Computed values

Cadmium in an interstitial position (Cd_{i}) in diamond cubic Si (Fd-3m, No. 227) (charge +1, spin 1/2, about Td symmetry, nucleus: Si with 4 Si at 2.34 to 2.35 Å, 4.88 Å from the atom with the most spin, mean of 4 alike) was studied in DD-PBE0 on HSE06 geometries (remark: this charge is never the stable one; probably depends on the cell's size; the isotropic part lacks core polarization), where its ²⁹Si a_iso equals -63.0 MHz and its ²⁹Si anisotropic HFCC A_aniso (A∥ = A_iso + 2A_aniso) equals -4.20 MHz.